First-principles data

Task: estimate the r²SCAN result for YAlSi in P-6m2, hexagonal.
Answer: density 3.97 g/cm3, crystal binding energy relative to isolated atoms 4.79 eV atom⁻¹ and total density of states (TDOS) at EF 0.124 per eV per atom

Q: What does r²SCAN give for Mg4HgO5 in P3m1?
A: The density is 5.86 g/cm3, the formation energy with respect to competing phases is 24 meV/atom and the crystal binding energy relative to isolated atoms is 4.59 eV atom⁻¹.

Q: What does r2SCAN+D4 give for LiBiS2 in P-3m1, trigonal?
A: The net magnetic moment μ is 0.00 μ_B/atom.

Q: What does r²SCAN give for LiPbBiF8 in I-4, tetragonal?
A: The computed E_gap is 3.04 eV.

Task: estimate the r²SCAN result for YSn2 in Cmcm, orthorhombic.
Answer: density 6.85 g/cm3, formation energy with respect to competing phases -20 meV/atom, crystal binding energy relative to isolated atoms 4.19 eV atom⁻¹ and total density of states (TDOS) at EF 0.39 per eV per atom

Q: What does r2SCAN+rVV10 give for ZnIn2Br4 in P21 (remark: without LO-TO splitting)?
A: The highest-frequency Γ mode without LO–TO splitting is 228 1/cm.

Q: What does r²SCAN give for GaAl2 in I4/mmm?
A: The imaginary part of the interband dielectric function averaged over 800–2500 nm is 64.0, the average C_abs/V of a small sphere in water (λ = 700–1350 nm) is 0.9 μm² per μm³ and the average C_abs/V of a small sphere in water (λ = 400–700 nm) is 2.1 μm² per μm³.

Task: estimate the PET-OMat, quasi-harmonic to first order (on a structure that the potential relaxed and DFT didn't) result for CaHo3C in Pm-3m, cubic.
Answer: average linear thermal expansion coefficient at 300 K (machine-learning potential) 17.9 ×10⁻⁶ K⁻¹, mean linear thermal expansion coefficient from 300 to 1000 K predicted by a machine-learning potential 18.6 ×10⁻⁶ K⁻¹, average Grüneisen parameter at 300 K from a machine-learning potential 1.84, axial thermal expansivity along a at T = 300 K using a machine-learned force field 17.9 ×10⁻⁶ K⁻¹, linear thermal expansivity parallel to b at T = 300 K (machine-learned force field) 17.9 ×10⁻⁶ K⁻¹ and linear thermal expansion coefficient αc at 300 K calculated with a machine learning interatomic potential 17.9 ×10⁻⁶ K⁻¹

Q: What does HSE06 give for Cs3PO2S2 in Pnma, orthorhombic?
A: The computed direct gap Eg^dir is 4.64 eV.

Q: What does r²SCAN give for Mg5InSi in P4/mmm, tetragonal?
A: The mean atomic volume is 21.7 Å³ per atom.

Task: estimate the r2SCAN+rVV10 result for ICl in P21/c.
Answer: density 4.04 g/cm3, formation energy with respect to competing phases -5 meV/atom and crystal binding energy relative to isolated atoms 1.63 eV atom⁻¹
In experiments on it, the density is 3.86 g/cm³ (α, 273 K).

Task: estimate the an independent-particle absorption spectrum with spin-orbit coupling (r2SCAN, with HSE06's shift) result for K3CuAu2As2 in C2/m, monoclinic (gap: HSE06, wavelength: 589, thickness: 500).
Answer: computed absorption onset relative to the band gap with spin–orbit coupling 0.03 eV, refractive index at 589 nm including spin-orbit coupling 3.76 and Δn (589 nm, with SOC) 1.305

Q: What does r²SCAN give for HP-LaPdSn?
A: The mean atomic volume is 24.0 Å³ per atom.

Q: What does DD-r2SCANH with spin-orbit coupling give for NaLiCdO2 in P3m1, trigonal?
A: The computed E_gap is 3.50 eV.

Q: What does phonons alone in r2SCAN, at 300 K give for Li2PdCu2 in R-3m?
A: The mean free path of conduction electrons at 300 K with the r2SCAN meta-GGA is 19.4 nm.

Task: estimate the r²SCAN result for lithium hexafluorosilicate (Li2SiF6) in P312, trigonal.
Answer: mean atomic volume 9.7 Å³ per atom

Task: estimate the Boltzmann equation in PET-MAD (on a structure that the potential relaxed and DFT didn't) result for SrHgS2 in C2/m, monoclinic (temperature: 300).
Answer: average lattice thermal conductivity at 300 K from the Boltzmann transport equation with a machine-learned potential 3.90 W m-1 K-1, maximum directional lattice thermal conductivity κ_lat at T = 300 K (BTE with MLIP force constants) 6.70 W m-1 K-1, lattice contribution to the thermal conductivity at 300 K, minimized over direction (Boltzmann equation, ML interatomic potential) 1.50 W m-1 K-1, ratio of maximum to minimum directional lattice thermal conductivity at 300 K from the Boltzmann transport equation with a machine learning interatomic potential 4.59, MLIP-BTE average κ_lat at 300 K with no isotope scattering 3.90 W m-1 K-1 and phonon ⟨Γ/ω⟩ at 300 K (MLIP, BTE) 2.2 %

Q: What does r²SCAN give for Nb2CS in R3m, rhombohedral?
A: The E_form is -0.87 eV atom⁻¹.

Q: What does PBEsol give for Li3BaCd2 in P6/mmm, hexagonal?
A: The mean atomic volume is 24.9 Å³ per atom.

Task: estimate the r2SCAN+U result for sodium hexafluorovanadate(III) (Na3VF6) in C2/m, monoclinic.
Answer: density 3.05 g/cm3 and formation energy with respect to competing phases 18 meV/atom
Experiment gives Na3VF6 (cryolite, P21/c) a density of 3.09 g/cm³ (powder).

Q: What does r²SCAN give for NaSrP in P-62m, hexagonal?
A: The larger of the average electron and hole effective masses is 0.54 m_e.

Q: What does r²SCAN give for ZrV2O6Cl2 in P-3m1, trigonal?
A: The static k value is 13.6.

Task: estimate the r²SCAN result for CeMg2Si2-type BaPd2As2.
Answer: resistivity ρ at 300 K 28.3 micro-ohm cm

Q: What does r²SCAN give for layered perovskite Li2SrTa2O7 in I4/mmm, tetragonal?
A: The me* is 0.46 m_e.